First-principles data

RbNiNpS4 (rubidium nickel neptunium sulfide) (P2_1/m); DFT-r2SCAN; average atomic basin volume of rubidium from Bader analysis: 27.7 Å^3; average atomic basin volume of nickel from Bader analysis: 11.8 Å^3; average atomic basin volume of neptunium from Bader analysis: 18.5 Å^3; average atomic basin volume of sulfur from Bader analysis: 27.3 Å^3
Cl4F2Rb2Tc (C2/m); r2SCAN+rVV10; average atomic basin volume of rubidium from Bader analysis: 26.1 Å^3; average atomic basin volume of technetium from Bader analysis: 11.7 Å^3; average atomic basin volume of chlorine from Bader analysis: 28.7 Å^3; average atomic basin volume of fluorine from Bader analysis: 16.1 Å^3
Ba2CuZn intermetallic (P6_3/mmc); r2SCAN+rVV10; average atomic basin volume of barium from Bader analysis: 46.2 Å^3; average atomic basin volume of copper from Bader analysis: 25.7 Å^3; average atomic basin volume of zinc from Bader analysis: 26.9 Å^3
Cr2FeGe (Ama2); DFT-r2SCAN; average atomic basin volume of chromium from Bader analysis: 11.7 Å^3; average atomic basin volume of iron from Bader analysis: 12.4 Å^3; average atomic basin volume of germanium from Bader analysis: 17.2 Å^3
MnPd2Sn4 intermetallic (R-3m); DFT-r2SCAN; average atomic basin volume of manganese from Bader analysis: 14.7 Å^3; average atomic basin volume of palladium from Bader analysis: 20.8 Å^3; average atomic basin volume of tin from Bader analysis: 23.8 Å^3
La3Cu4Zn4 intermetallic (Immm); DFT-r2SCAN; average atomic basin volume of lanthanum from Bader analysis: 22.7 Å^3; average atomic basin volume of copper from Bader analysis: 18.9 Å^3; average atomic basin volume of zinc from Bader analysis: 17.7 Å^3
ordered Ba0.2Sr0.8TiO3 (P4/mmm); DFT-r2SCAN; average atomic basin volume of barium from Bader analysis: 20.0 Å^3; average atomic basin volume of strontium from Bader analysis: 15.5 Å^3; average atomic basin volume of titanium from Bader analysis: 6.7 Å^3; average atomic basin volume of oxygen from Bader analysis: 12.4 Å^3
MgCrIn5 intermetallic (P4/mmm); DFT-r2SCAN; average atomic basin volume of magnesium from Bader analysis: 7.5 Å^3; average atomic basin volume of chromium from Bader analysis: 16.1 Å^3; average atomic basin volume of indium from Bader analysis: 28.6 Å^3
SrMgTe2 (strontium magnesium telluride) (Pnma); r2SCAN+rVV10; average atomic basin volume of strontium from Bader analysis: 20.7 Å^3; average atomic basin volume of magnesium from Bader analysis: 7.8 Å^3; average atomic basin volume of tellurium from Bader analysis: 56.7 Å^3
Na3PuV2Se6 (sodium plutonium vanadium selenide) (C2/m); DFT-r2SCAN; average atomic basin volume of sodium from Bader analysis: 9.5 Å^3; average atomic basin volume of plutonium from Bader analysis: 20.1 Å^3; average atomic basin volume of vanadium from Bader analysis: 11.4 Å^3; average atomic basin volume of selenium from Bader analysis: 33.2 Å^3
Ni5SbTe2 (I4/mmm); r2SCAN+rVV10; average atomic basin volume of nickel from Bader analysis: 11.9 Å^3; average atomic basin volume of antimony from Bader analysis: 16.3 Å^3; average atomic basin volume of tellurium from Bader analysis: 29.6 Å^3
Y4ZnBi intermetallic (F-43m); DFT-r2SCAN; average atomic basin volume of yttrium from Bader analysis: 22.5 Å^3; average atomic basin volume of zinc from Bader analysis: 36.9 Å^3; average atomic basin volume of bismuth from Bader analysis: 42.8 Å^3
Ge4La3Si2 (C2/m); DFT-r2SCAN; average atomic basin volume of lanthanum from Bader analysis: 23.2 Å^3; average atomic basin volume of germanium from Bader analysis: 23.9 Å^3; average atomic basin volume of silicon from Bader analysis: 22.4 Å^3
C2Hf3P (P6_3/mmc); DFT-r2SCAN; average atomic basin volume of hafnium from Bader analysis: 11.8 Å^3; average atomic basin volume of carbon from Bader analysis: 14.6 Å^3; average atomic basin volume of phosphorus from Bader analysis: 21.0 Å^3
pyrochlore terbium stannate; DFT-r2SCAN; average atomic basin volume of terbium from Bader analysis: 13.9 Å^3; average atomic basin volume of tin from Bader analysis: 10.0 Å^3; average atomic basin volume of oxygen from Bader analysis: 13.4 Å^3
Cs2Se2SnTe (C2/m); r2SCAN+rVV10; average atomic basin volume of cesium from Bader analysis: 41.8 Å^3; average atomic basin volume of tin from Bader analysis: 22.9 Å^3; average atomic basin volume of tellurium from Bader analysis: 57.7 Å^3; average atomic basin volume of selenium from Bader analysis: 45.1 Å^3
Mg2Pd3Si2 (R3m); DFT-r2SCAN; average atomic basin volume of magnesium from Bader analysis: 5.5 Å^3; average atomic basin volume of palladium from Bader analysis: 20.6 Å^3; average atomic basin volume of silicon from Bader analysis: 18.3 Å^3
YAuSe2 (yttrium gold selenide) (Ama2); DFT-r2SCAN; average atomic basin volume of yttrium from Bader analysis: 15.4 Å^3; average atomic basin volume of gold from Bader analysis: 23.3 Å^3; average atomic basin volume of selenium from Bader analysis: 28.4 Å^3
La2NiGe2 (lanthanum nickel germanide) (C2/m); DFT-r2SCAN; average atomic basin volume of lanthanum from Bader analysis: 23.5 Å^3; average atomic basin volume of nickel from Bader analysis: 18.5 Å^3; average atomic basin volume of germanium from Bader analysis: 25.7 Å^3
Ta4Ru5Sn (P4/mmm); DFT-r2SCAN; average atomic basin volume of tantalum from Bader analysis: 13.4 Å^3; average atomic basin volume of ruthenium from Bader analysis: 17.9 Å^3; average atomic basin volume of tin from Bader analysis: 15.9 Å^3
CaCuSb (P-6m2); DFT-r2SCAN; average atomic basin volume of calcium from Bader analysis: 14.6 Å^3; average atomic basin volume of copper from Bader analysis: 19.7 Å^3; average atomic basin volume of antimony from Bader analysis: 36.2 Å^3
Sr2MgPd4Ge3 (strontium magnesium palladium germanide) (P-4m2); DFT-r2SCAN; average atomic basin volume of strontium from Bader analysis: 18.4 Å^3; average atomic basin volume of magnesium from Bader analysis: 6.8 Å^3; average atomic basin volume of palladium from Bader analysis: 24.1 Å^3; average atomic basin volume of germanium from Bader analysis: 20.3 Å^3
La2Co3NiP4 (lanthanum cobalt nickel phosphide) (P-4m2); DFT-r2SCAN; average atomic basin volume of lanthanum from Bader analysis: 18.8 Å^3; average atomic basin volume of cobalt from Bader analysis: 11.8 Å^3; average atomic basin volume of nickel from Bader analysis: 12.3 Å^3; average atomic basin volume of phosphorus from Bader analysis: 16.6 Å^3
ZnRhF5 (zinc rhodium fluoride) (C2/c); DFT-r2SCAN; average atomic basin volume of zinc from Bader analysis: 8.9 Å^3; average atomic basin volume of rhodium from Bader analysis: 12.3 Å^3; average atomic basin volume of fluorine from Bader analysis: 13.3 Å^3
NS5Y6 (C2/m); DFT-r2SCAN; average atomic basin volume of yttrium from Bader analysis: 15.0 Å^3; average atomic basin volume of nitrogen from Bader analysis: 18.2 Å^3; average atomic basin volume of sulfur from Bader analysis: 26.5 Å^3
InSnF3 (indium tin fluoride) (Cm); r2SCAN+rVV10; average atomic basin volume of indium from Bader analysis: 28.1 Å^3; average atomic basin volume of tin from Bader analysis: 24.2 Å^3; average atomic basin volume of fluorine from Bader analysis: 14.6 Å^3
Sr3EuCl8 (strontium europium chloride) (I4/mmm); r2SCAN+rVV10; average atomic basin volume of strontium from Bader analysis: 18.5 Å^3; average atomic basin volume of europium from Bader analysis: 20.3 Å^3; average atomic basin volume of chlorine from Bader analysis: 31.3 Å^3
GeKLuSe3 (P2_1/m); r2SCAN+rVV10; average atomic basin volume of potassium from Bader analysis: 21.6 Å^3; average atomic basin volume of lutetium from Bader analysis: 14.3 Å^3; average atomic basin volume of germanium from Bader analysis: 19.0 Å^3; average atomic basin volume of selenium from Bader analysis: 36.3 Å^3
Ca2MgF6 (calcium magnesium fluoride) (P4_2/mnm); DFT-r2SCAN; average atomic basin volume of calcium from Bader analysis: 11.8 Å^3; average atomic basin volume of magnesium from Bader analysis: 4.6 Å^3; average atomic basin volume of fluorine from Bader analysis: 16.3 Å^3
Y2Ru3RhSi4 (yttrium ruthenium rhodium silicide) (P-4m2); DFT-r2SCAN; average atomic basin volume of yttrium from Bader analysis: 14.7 Å^3; average atomic basin volume of ruthenium from Bader analysis: 19.6 Å^3; average atomic basin volume of rhodium from Bader analysis: 19.6 Å^3; average atomic basin volume of silicon from Bader analysis: 14.2 Å^3
Pd6Sn2P (palladium tin phosphide) (P-62m); DFT-r2SCAN; average atomic basin volume of palladium from Bader analysis: 16.6 Å^3; average atomic basin volume of tin from Bader analysis: 16.3 Å^3; average atomic basin volume of phosphorus from Bader analysis: 12.6 Å^3
CeCrGe3 (cerium chromium germanide) (P6_3/mmc); DFT-r2SCAN; average atomic basin volume of cerium from Bader analysis: 20.5 Å^3; average atomic basin volume of chromium from Bader analysis: 12.1 Å^3; average atomic basin volume of germanium from Bader analysis: 21.2 Å^3